DFT results

r²SCAN+rVV10 predicts that trigonal Si3N4(10-10) with a body-centered cubic Nb(110) overlayer, coincidence cell 2 has a shortest distance across of 2.10 Å and an interface dipole of -1.43 eV.

r²SCAN+rVV10 predicts that P63/mmc Mg(0001) on P4/mbm Ta3B2(100) has a work of separation of 2.46 J/m², a shortest distance across of 2.36 Å and a contact potential of -0.435 eV.

r²SCAN+rVV10 gives Pm-3m HoTl(110) on Fd-3m La2Zr2O7(110) a shortest distance across of 2.18 Å and an interface dipole of 1.56 eV.

r²SCAN+rVV10 gives R3m NiS(10-11) on Cmc21 Si2N2O(010) a shortest distance across of 1.91 Å and an interface dipole of -0.545 eV.